DFT results

At the r2SCAN on r2SCAN+rVV10 geometries level, a surface Si atom (bonded to 4 O, and to Cl of the adsorbate; 1.4 Å below the adsorbate-free surface's top heavy atom) beside intact adsorbed HfCp2Cl2 on dehydrated amorphous SiO2 with strained, exposed Si sites and 1.4 free OH/nm² (0.69 nm⁻² coverage) (remark: one small patch, and a learned potential made the glass; the surface is metastable, as it has a lower form) shows a Bader charge of Si (ground state) of 3.18 e and a Bader charge of Si (with the core hole, counting its charge) of 3.13 e.

According to HSE06, As_S in Ge4SeS3 [P-1] (ordered compound, not a random alloy, Wyckoff site 2i, 3 × Ge at d_avg = 2.44 Å) (remark: a charge may not be stable; not checked against measurements) has a transition level above valence band (+1/0) of 0.11 eV, a transition level below conduction band (+1/0) of 1.53 eV, a transition level above valence band (0/-1) of 0.23 eV and a transition level below conduction band (0/-1) of 1.41 eV.

At the optB88-vdW//rev-vdW-DF2 level, the SiH3N(CH3)2 adsorbate on the Si termination of TiSi2(111) (C54 structure) with an existing bromine adlayer of 8.8 atoms nm⁻² (surface cell area 1.36 nm²) (remark: the same calculation in rev-vdW-DF2 missed its lab check on clean surfaces; the surface itself rearranges; an adsorbed state may be short-lived; it may split as it lands; the layer has a lower arrangement that the search missed; may include a further rebuilding of the surface; the layer is metastable) shows an adsorption energy (negative if bound) of -0.62 eV.

At the r2SCAN ΔSCF on r2SCAN+rVV10 geometries level, an N atom (in C4H13N2Si; bonded to 2 C and Si) of the adsorbed product of the step O-H* + SiH(NMe2)3 → O-SiH(NMe2)2* + HNMe2 on chlorinated α-Al2O3(0001) surface with 5.1 nm⁻² terminal Cl and 5.1 nm⁻² bridging OH (0.73 nm⁻² coverage) (remark: not checked against measurements; the product may have lower forms) shows a core-level N 1s binding-energy shift (relative to N bonded to 2 C and Si in gaseous SiH(NMe2)3) of 1.59 eV, an initial-state part of the N 1s shift (relative to N bonded to 2 C and Si in gaseous SiH(NMe2)3) of 2.53 eV and a final-state (screening) part of the N 1s shift (relative to N bonded to 2 C and Si in gaseous SiH(NMe2)3) of -0.94 eV.

According to r2SCAN, diffusive transport of silicon along the Σ3[1-10](112) symmetric tilt GB in tungsten (bcc) (remark: this method missed its lab check) has an energy of the substitutional Si above the most stable state of Si there of 0.00 eV and an energy of the pair of substitutional Si and a vacancy on W sites above the most stable state of Si there of 2.73 eV.

According to r2SCAN+rVV10//rev-vdW-DF2, CO2 adsorbed on Al/Ru-terminated RuAl(110) (remark: the same calculation in rev-vdW-DF2 missed its lab check; the slab's lower magnetic state isn't used) has an adsorption energy (negative if bound) of -0.80 eV and a formation energy (against H2O(g), CH4(g) and H2(g)) of 1.53 eV.

According to r2SCAN, the Zn_Si–Cu_i pair in Si (silicon) (M_tot = 2 μ_B at q = +1, M_tot = 1 μ_B at q = 0) (remark: the spin is unsure; one charge would lose its carrier to a band; depends on the cell's size) has a mass-weighted displacement ΔQ between the charge states (+1/0) of 0.84 amu^½ Å and a largest displacement of an atom between the charge states (+1/0) of 0.06 Å.

At the r2SCAN level, the (60-61) TB in WC-type TaN (remark: not checked against measurements; a lower structure may exist) shows a work of separation to the crystal's plain, relaxed faces of 4.47 J/m².

According to DD-RSH-CAM, Pd_Zr in Pb2ZrTiO6 (PZT 50/50) [R3m] has a zero phonon line (hole capture at charge -3) of 2.54 eV, a relaxation energy (hole capture at charge -3) of 2.05 eV, a mean phonon energy (hole capture at charge -3) of 24 meV and a classical barrier to nonradiative capture (hole capture at charge -3) of 0.03 eV.

At the ωB97M-V//r2SCAN+rVV10 level, the reaction NH3(g) + H* → NH2* + H2(g) (exchange with a surface group; the molecule's H atom bonds to the surface group's H atom, and the rest of the molecule stays on the surface) at a surface Al atom on otherwise bare AlN(10-10) (1.23 nm² surface cell) (remark: not checked against measurements; a higher saddle may lie on the way; the barrier may be largely the molecule's release from another site; the saddle covers only a later part of the step; the saddle covers only part of the step; the saddle may be that of another motion) shows a reverse barrier (from the adsorbed products) of 0.03 eV.

According to optB88-vdW//rev-vdW-DF2, the reaction Ru(dmpd)2* + O* → Ru(CH3C(CH)CHC(CH2)CH3)(dmpd)* + OH* on Ru(10-15) precovered with 5.9 O per nm² (1.69 nm² cell, dmpd: 2,4-dimethylpentadienyl) (remark: the same calculation in rev-vdW-DF2 missed its lab check on clean surfaces' barriers; the layer rearranges into a higher form than its reference, and a lower one may exist; the search may have missed a lower arrangement of the layer) has an activation barrier from the separately adsorbed reactants of 1.75 eV.

At the TASK level, a single arsenic vacancy near the interface of fully strained In0.5Al0.5As on (001)-oriented In0.5Ga0.5As (9.5 Å deep in In0.5Ga0.5As from interface 2, site coordinated by 2 Ga and 2 In) (remark: one site in one model; a metastable level in HSE06; not converged with the cell's size; the same calculation in HSE06 missed its lab check) shows a transition level above valence band of In0.5Ga0.5As (0/-1) of 0.69 eV.